First-principles data

Ta$_{4}$Zr$_{2}$C$_{5}$Si in Pm, point defect Vac$_\text{C}$ (q = 0) (site 1 of 5), 24-atom cell by vdW-DF3-opt2 => density of states within about 0.4 eV of the Fermi level 0.387 states/eV per atom